Calculated properties

| compound | space group | case | theory | result | experiment |
|---|---|---|---|---|---|
| PtPd3CuAl3 | No. 99 | (100) biaxial strain, ε = -3.6% | r²SCAN | density of states within about 0.2 eV of the Fermi energy 0.376 states/eV per atom; avg. in-plane stress (+ = tension) -1.670 GPa | - |
| CdHgAsCl | No. 156 | - | PBE | density of states within about 0.2 eV of the Fermi energy 0.160 states/eV per atom | - |
| boron nitride | No. 42 | (010) biaxial strain, ε = +3% | HSE03 | theoretical VBM–CBM gap 4.23 eV | unstrained BN (hexagonal, P63/mmc): band gap = 6.0 eV (direct) |
| Ca3LaSi8 | P-4m2 | - | r²SCAN | cell volume per atom 20.9 Å³ per atom | - |
| AgCu2In | F-43m | - | PBE | density 9.088 g/cc; mean distance to the closest neighbouring atom 2.748 Å; lattice parameter a 6.347 Å; average distance from the In site to its 8 nearest neighbors 2.748 Å | - |
| Pb4GeSe3Te2 | No. 8 | - | PBE | transverse sound velocity v_t of the polycrystalline aggregate 1.194 km s⁻¹; elastic-constant Debye temperature T_D 126.8 K | - |
| ordered W0.5Mo0.5Se2 | No. 187 | (0001) biaxial strain, ε = +1.2% | LDA | strain energy per atom 4.100 meV atom⁻¹; avg. in-plane stress (+ = tension) 2.722 GPa | - |
| Li2PbGeS4 | No. 82 | (001) biaxial strain, ε = -1% | PBE+D3(BJ) | hole effective mass m_h* harmonically averaged over directions 0.968 m_e | - |